DFT-r2SCAN run on Sc4AuC2Bi (P-6m2) finished: atomic volume = 17.8 Å³/atom
DFT-r2SCAN run on LaZrTiIr2 (I-4m2) finished: B0 = 136 GPa
DFT-r2SCAN run on Ti5RuPd4 (P4/mmm) finished: avg. Bader vol. (Ti) = 10.4 Å^3, avg. Bader vol. (Ru) = 19.4 Å^3, avg. Bader vol. (Pd) = 20.8 Å^3
r2SCAN+rVV10 run on Cs2Ag2VTe4 (C222) finished: magnetic moment at the V site = 1.36 Bohr magnetons, magnetic moment at the Te site = -0.06 Bohr magnetons